compound & space group & case & theory & result & measured \\
\hline
Cl & C2/m, #12 & - & r2SCAN+D3(BJ) & density 2.191 g/cm³; lattice parameter c 9.096 Å; lattice parameter β (conventional cell) 109.0 deg & Cl (solid, Cmce): density = 2.09 g/cm³ (solidified gas) \\
In$_{2}$BiS$_{4}$ & Imma, #74 & [010] axis strained uniaxially by +1.5% & DFT-PBEsol & energy relative to the unstrained structure 0.641 meV/atom; uniaxial stress σ (positive in tension) 0.430 GPa & - \\